tetragonal HfO4V in #119, -2% biaxial strain parallel to (001) by DFT-PBE (remark: doubtful: the differences between the cells may be largely numerical noise or rounding) -> density of states within about 0.2 eV of the Fermi level 0.577 states/eV per atom
trigonal GePt in #164 by SCAN (remark: doubtful: it relaxed to a cell whose proportions differ from the given one's by over 8%) -> density of states within about 0.2 eV of the Fermi level 0.385 states/eV per atom